* NH2NH adsorbed on the (10-15) surface of ruthenium precovered with 0.6 p-cymene per nm², 1.69 nm² cell, cymene: p-cymene: rev-vdW-DF2 (remark: the search may have missed a lower arrangement of the layer) closest N(ads)–Ru(surf) contact 2.05 angstrom, r_max(N–H), adsorbate-internal bonds 1.04 angstrom, N–N bond distance in the adsorbate 1.46 angstrom